Calculated properties

crystal; symmetry; case; functional; remark; surface energy per unit area [J/m2]; experiment
t-HfO2(100) surface; -; 3.6 Å thick film; vdW-DF-cx; -; 1.28; -
PtPdNi2(110) surface; Pmmm; 6.5 Å thick film; PBE; -; 1.62; -
NaLaS2(110) surface; I41/amd; 8.1 Å thick film; PET-OMAD-S (machine-learned potential); -; 0.65; -
2H-AlN(10-10) surface; -; 16.2 Å thick film; r²SCAN; doubtful: it includes the strain energy of another functional's geometry; 2.41; -
cubic ZrN(001) surface; -; 9.1 Å thick film; SevenNet-l3i5 (machine-learned potential); -; 1.17; -
GaAlP2; I-42d; (110) surface, 9.6 Å film; r²SCAN+D3(BJ); -; 1.14; -
GeSiC(010) surface; C2/m; 3.4 Å thick film; LDA; doubtful: it includes the strain energy of another functional's geometry; 1.38; -
TaTiSi2; Cmmm; (100) surface, 10.5 Å film; LDA; -; 2.27; -
Si3Ge2C3(110) surface; Fmm2; 11.9 Å thick film; MS2; doubtful: it includes the strain energy of another functional's geometry; 1.87; -
HfTaO4; R-3m; (11-20) surface, 3.5 Å film; SevenNet-l3i5 (machine-learned potential); -; 0.74; -
B1 TaC(110) surface; -; 9.5 Å thick film; revPBE; doubtful: it includes the strain energy of another functional's geometry; 3.07; TaC (phase not stated): mean surface energy = 1.29 J/m² (1373 K)
vacancy-ordered double perovskite Cs2PbCl6; Fm-3m; (111) surface, 6.3 Å film; PBE; -; 0.05; -
griceite (LiF); -; (110)-oriented surface, 21.3 Å thick film; PBE; doubtful: it includes the strain energy of another functional's geometry; 0.75; LiF (Fm-3m): surface energy = 0.34 J/m² (single crystal)
FeCo2Se4(001) surface; C2/m; 10.7 Å thick film; PET-OMat-S (machine-learned potential); -; 0.84; -
LiCoF4(010) surface; P21/c; 7.2 Å thick film; PBE; not the ground state; 0.32; -
KFeCl3(001) surface; Pnma; 21.3 Å thick film; LDA; doubtful: it includes the strain energy of another functional's geometry; 0.36; -